Calculated properties

formula  symmetry  case  functional  remark  defect formation energy [eV]
dipotassium nickel tetrafluoride (K2NiF4)  Fmmm, no. 69  neutral H_i, 28-atom simulation cell, with respect to the elemental phases  GGA-PBEsol  -  1.6
In5AlN6  P3m1, no. 156  neutral O_i, 36-atom simulation cell, with respect to the elemental phases  GGA-PBE  -  -0.8
Ta2WMoP4  Amm2  neutral Ta vacancy (site 2 of 2), 24-atom cell, from the pure elements  PW91  doubtful: it includes the strain energy of another functional's geometry  3.1
SiGe  P3m1, no. 156  neutral V_Ge (next to 1 Ge and 3 Si), in the germanium-rich limit, using a cell of 32 atoms  GGA-PBE  doubtful: it includes the strain energy of another functional's geometry  2.7
Y2ScAlN4  R-3m, no. 166  neutral Y_Sc, 32-atom simulation cell, with respect to the elemental phases  MACE-MPA-0 (machine-learned potential)  -  0.8
In3GaAs2Sb2  Pm, no. 6  neutral V_In (site 1 of 3), 32-atom simulation cell, with respect to the elemental phases  MACE-MPA-0 (machine-learned potential)  -  1.2
α-quartz silicon(IV) oxide  -  neutral O_i, in the oxygen-rich limit, using a cell of 27 atoms  PBE+D4  doubtful: it includes the strain energy of another functional's geometry  2.0
aluminium (Al)  -  neutral O_i, 27-atom simulation cell, with respect to the elemental phases  SCAN  doubtful: it includes the strain energy of another functional's geometry  -3.9
ScTaInC  P-6m2, no. 187  neutral V_Sc, 32-atom simulation cell, with respect to the elemental phases  GGA-PBE  doubtful: it includes the strain energy of another functional's geometry  4.2
BiSb3Se2Te4  Cm  neutral Se-on-Sb antisite (site 3 of 3), 30-atom cell, from the pure elements  PBE+D3(BJ)  -  1.2
In2AlAs2Sb  Imm2, no. 44  neutral As_Sb, 30-atom simulation cell, with respect to the elemental phases  PET-OMat-S (machine-learned potential)  -  -0.5
B3Al3P5As  Pmm2, no. 25  neutral P_Al (next to 4 P), 24-atom simulation cell, with respect to the elemental phases  PET-OMat-S (machine-learned potential)  -  2.4
Fe4CoPdNi2  Amm2, no. 38  neutral Fe_Pd, 32-atom simulation cell, with respect to the elemental phases  r²SCAN  doubtful: it includes the strain energy of another functional's geometry  0.0
MgRuSn4  I4/mcm, no. 140  neutral Mg_i, 24-atom simulation cell, with respect to the elemental phases  r²SCAN  -  2.7
Hf2Ti2CN3  R3m, no. 160  neutral V_Ti (next to 3 C and 3 N), 32-atom simulation cell, with respect to the elemental phases  LDA  doubtful: it includes the strain energy of another functional's geometry  6.1
NaCl-type strontium monoselenide  -  neutral Se_i, in the selenium-rich limit, using a cell of 32 atoms  TPSS  doubtful: it includes the strain energy of another functional's geometry  2.1